Simulation summary

crystal	space group	functional	photon energy at which the direct absorption coefficient reaches 1 μm⁻¹ [eV]	calculated blueshift of the absorption onset from the bandgap [eV]	photon energy at which the direct absorption coefficient reaches 10 μm⁻¹ [eV]	coefficient of direct absorption for 589 nm light [per μm]	theoretical maximum power conversion efficiency of a 0.5 μm thick solar cell from direct absorption [%]
C16H14O2	#18	r2SCAN+rVV10 shifted to the HSE06 gap	4.26	0.02	4.52	0.00	0.0
AgCoScCl6	#163	r2SCAN+U shifted to the HSE06 gap	3.85	0.04	4.65	0.00	0.1
CuNbO3Cl	#2	r2SCAN shifted to the HSE06 gap	3.22	0.08	3.25	0.00	2.5
Sr6Nb2O11	#1	r2SCAN shifted to the HSE06 gap	5.27	0.21	5.52	0.00	0.0
LiAtO3	#173	r2SCAN shifted to the HSE06 gap + spin-orbit coupling	3.38	0.47	3.64	0.00	1.6
C5H4O4	#63	r2SCAN+rVV10 shifted to the HSE06 gap	6.23	0.03	7.15	0.00	0.0
Li2PbThBr8	#2	r2SCAN shifted to the HSE06 gap + spin-orbit coupling	4.09	0.11	4.12	0.00	0.0
RbK3Cr2O8	#164	r2SCAN shifted to the HSE06 gap	4.61	0.08	4.67	0.00	0.0
Li2ZnSiSe4	#82	r2SCAN shifted to the HSE06 gap	3.82	0.07	4.17	0.00	0.3
RbLiZnSe2	#119	r2SCAN shifted to the HSE06 gap	2.95	0.03	3.80	0.00	5.1
Rb2SrPuO4	#10	r2SCAN shifted to the HSE06 gap	3.47	0.13	5.19	0.00	1.1
HfAt2O7	#63	r2SCAN shifted to the HSE06 gap	4.24	0.24	4.53	0.00	0.0